We ran DFT (PBEsol) on NbW₃Ti₂C₃ in P3m1, #156 and found that its single-crystal elastic constant C33 is 476.3 GPa, its single-crystal elastic constant C44 is 110.8 GPa, its Poisson's ratio (Voigt–Reuss–Hill average) is 0.279, its aggregate compressional wave velocity V_P is 6.210 km s⁻¹, its speed of sound (shear waves, polycrystal) is 3.441 km s⁻¹ and its Θ_D (elastic) is 490.6 K.

We ran SevenNet-0 (machine-learned potential) on SrMgAu₂Si₂ in P3̄m1, #164 and found that its mean atomic volume is 21.0 Å³/atom.

We ran hybrid DFT (HSE06) on Cs₂K₂Cd₄AsP₃ in Cm, #8 and found that its mean atomic volume is 31.2 Å³/atom.

We ran hybrid DFT (HSE06) on Ti₄Ni₄In₂BiSb in I4̄, #82 ((001)-plane biaxial strain: -1.5%, cell clamped out of plane) (remark: without LO-TO splitting) and found that its maximum zone-center phonon frequency (no LO-TO splitting) is 283 cm-1.

When Cd₆Se₄TeS in Cm, #8 is calculated with Stillinger-Weber (force field) (remark: without LO-TO splitting), the maximum zone-center phonon frequency (no LO-TO splitting) is 353 cm-1.

When CuScAl4O8 in R3m is calculated with SevenNet-0 (machine-learned potential), the ΔE_f is -2.74 eV per atom.

We ran hybrid DFT (HSE06) on Hf2SiGeO8 in C222 and found that its calculated direct band gap is 5.277 eV.

When AgAuAl₂O₄ in P6̄m2, #187 (1:1 superlattice) is calculated with DFT (PBEsol), the static relative permittivity is 11.8.